First-principles data

the (100) Ag2GaBO4 surface (I-4, no. 82) (12.1 Å thin film) was studied in r²SCAN, where its IP equals 5.66 eV.

TiMoAl2 (Imm2, no. 44) was studied in HSE06 (remark: doubtful: the average over energy may be far from the value at the Fermi level itself, and can even change the other way), where its N(E) within ~0.2 eV of E_F equals 0.455 states/eV per atom.

Within SCAN+rVV10, NiPd7Cu4Sn4 (P-43m, no. 215) is found to have a N(E) within ~0.4 eV of E_F of 0.417 states/eV per atom.

Within HSE06, a cadmium atom occupying an aluminum lattice site (Cd_Al) (4-fold site) in Ba7Al4Ge9 (Fmm2, no. 42) (1 in every 8 substituted) is found to have a N(E) within ~0.4 eV of E_F of 0.256 states/eV per atom.

A neutral Sn vacancy (site 2 of 2) in Pb3CdSn2Te6 (Pm) (24-atom cell, from the pure elements) was studied in PET-MAD-S 1.6 (machine-learned potential), where its energy of formation equals 0.88 eV.

Within DD-PBE0, a neutral selenium vacancy (V_Se) (next to 1 Mg and 3 Zn) in MgZn4Se5 (I-4, no. 82) (30-atom simulation cell) is found to have a theoretical largest gap near E_F of 2.685 eV and a theoretical ε(lowest unoccupied) − ε(highest occupied) of 2.685 eV.

Within PBEsol, Cd substituting for Zn in YInZnS3 (Cmcm) (1 in 6) is found to have an energy of substitution of 0.57 eV.

Within BLYP+D3(BJ), CsMgBi (P4/nmm, no. 129) is found to have a theoretical minimum direct band gap of 0.809 eV.